SnGe2Si13 (space group P-42m) by DFT-HSE06 → calculated widest band gap in the vicinity of the Fermi level 0.928 eV, calculated HOMO-LUMO energy gap ΔE_HL 0.928 eV
ScInGe₂O₇ (space group C2), neutral V_O center (site 1 of 4), 33-atom supercell, elemental reference states by DFT-PBEsol → E_form 3.56 eV
Cs₂Te₃ (space group Cmc2₁), (110) surface plane, film 20.6 angstroms in thickness by DFT-PBEsol → CBM depth below vacuum 3.42 eV
TiCo₃, (0001) film, around 8 Å in thickness by PBEsol+DMFT → largest lasting magnetic moment of any d shell in the paramagnetic regime 0.574 μ_B, maximum instantaneous local moment of a d shell 1.627 μ_B, quasiparticle mass enhancement 1.788